| Compound | System | Theory | Remark | Result |
|---|---|---|---|---|
| Sr/Nb co-substituted Pca2₁ ZrO2 (Sr on 6.25% of cation sites, Nb on 12.5% of cation sites) | no applied stress, one SQS realization with cell contents Zr26Nb4Sr2O64 | r2SCAN+rVV10 | - | volume per cation site 34.31 Å³; mean polar displacement of the anions from their fluorite sites 0.255 Å |
| Zn/Ti co-substituted wurtzite AlN with cation-site fractions of 16.7% Zn and 16.7% Ti | (0001) thin film, in-plane biaxial strain -3%, one Al32Zn8Ti8N48 quasirandom supercell, homogeneous ferroelectric switching along the path through the planar h-BN-like configuration | r2SCAN+rVV10 | - | volume per cation site (at the transition state) 19.43 Å³; c/a ratio (at the transition state) 1.553; calculated band gap (at the transition state) 1.10 eV |
| O-deficient orthorhombic Pca2_1 ZrO2 with uncompensated vacancies on 3.12% of the O sites | (001) film at 0% biaxial strain, Zr32O62 cell, lowest unconstrained path found for polarization reversal in 32 formula units | r2SCAN+rVV10 | - | volume per cation site (at the transition state) 33.71 Å³; calculated band gap (at the transition state) 1.53 eV |
| Pca2₁ HfO2 with 12.5% La on cation sites, compensated by vacancies on 3.12% of O sites | biaxially strained (-2%) (001) film, single Hf28La4O62 SQS, coherent polarization reversal, O-crossing path through Pbcm (cation planes traversed) | r2SCAN+rVV10 | the polar phase is strongly distorted | volume per cation site (at the transition state) 33.73 Å³; calculated band gap (at the transition state) 3.41 eV |
| Si,Ce co-doped antipolar orthorhombic Pbca ZrO2 with 6.25% Si and 6.25% Ce on the cation sites | no applied stress, one SQS realization with cell contents Zr28Si2Ce2O64 | r2SCAN+rVV10 | - | volume per cation site 33.93 Å³ |
| polar orthorhombic (Pca21) HfO2 with Gd on 6.25% of the cation sites and compensating vacancies on 1.56% of the O sites | (001) film at -1% biaxial strain, one quasi-random Hf30Gd2O63 cell, uniform polarization reversal with oxygen crossing the cation planes, through Pbcm | r2SCAN+rVV10 | 4f levels left out | volume per cation site (at the transition state) 32.65 Å³; calculated band gap (at the transition state) 3.83 eV |
| planar-constrained hexagonal h-GaN with 25% of the cations replaced by Sr and 25% by Ti | no applied stress, one SQS realization with cell contents Ga24Sr12Ti12N48 | r2SCAN+rVV10 | - | volume per cation site 26.71 Å³; c/a ratio 1.359 |
| Ge/Sn co-substituted Pca2₁ ZrO2 (Ge on 6.25% of cation sites, Sn on 6.25% of cation sites) | no applied stress, one SQS realization with cell contents Zr28Ge2Sn2O64 | r2SCAN+rVV10 | - | volume per cation site 33.96 Å³; mean polar displacement of the anions from their fluorite sites 0.205 Å |
| Cd-doped wurtzite ZnO with Cd on 25% of cation sites | (0001) thin film, in-plane biaxial strain -3%, one Zn36Cd12O48 quasirandom supercell, homogeneous ferroelectric switching along the path through the planar h-BN-like configuration | r2SCAN+rVV10 | - | volume per cation site (at the transition state) 25.11 Å³; c/a ratio (at the transition state) 1.737; calculated band gap (at the transition state) 0.80 eV |
| sphalerite-structure ZnO:(Na,Al) with 25 at.% Na and 25 at.% Al relative to all cations | no applied stress, one SQS realization with cell contents Zn24Na12Al12O48 | r2SCAN+rVV10 | - | volume per cation site 23.88 Å³ |
| AlN in the NaCl (B1) structure containing 4.17% beryllium and 4.17% germanium on the metal sites | no applied stress, one SQS realization with cell contents Al44Be2Ge2N48 | r2SCAN+rVV10 | - | volume per cation site 16.43 Å³ |
| Sr/Si co-substituted wurtzite GaN with cation-site fractions of 4.17% Sr and 4.17% Si | stress-free, single Ga44Sr2Si2N48 special quasirandom structure, lowest-barrier path found without constraints for polarization reversal in 48 formula units | r2SCAN+rVV10 | - | volume per cation site (at the transition state) 23.61 Å³; c/a ratio (at the transition state) 1.652; calculated band gap (at the transition state) 1.66 eV |
| P42/nmc tetragonal Hf0.5Zr0.5O2 containing 6.25% barium and 12.5% niobium on the metal sites | no applied stress, one SQS realization with cell contents Hf13Zr13Nb4Ba2O64 | r2SCAN+rVV10 | the tetragonal cell is distorted, and is tetragonal only on average | volume per cation site 34.85 Å³ |
| planar-constrained hexagonal h-BeO with 50% of the cations replaced by Zn | no applied stress, one SQS realization with cell contents Be24Zn24O48 | r2SCAN+rVV10 | - | volume per cation site 19.00 Å³; c/a ratio 1.581 |
| polar o-HfO2 co-doped with cation-site Al (6.25%) and anion-site H (3.12%) | stress-free, one Hf30Al2O62H2 SQS, homogeneous ferroelectric reversal, oxygen shifting across the cation planes via the Pbcm phase | r2SCAN+rVV10 | - | volume per cation site (at the transition state) 31.79 Å³; calculated band gap (at the transition state) 4.89 eV |
| Pca2₁ ZrO2 with 3.12% Zn on cation sites, compensated by vacancies on 1.56% of O sites | (111) thin film, in-plane biaxial strain +2%, one Zr31ZnO63 quasirandom supercell, homogeneous ferroelectric switching along the polar/spacer layer-exchange path | r2SCAN+rVV10 | - | volume per cation site (at the transition state) 34.57 Å³; calculated band gap (at the transition state) 4.10 eV |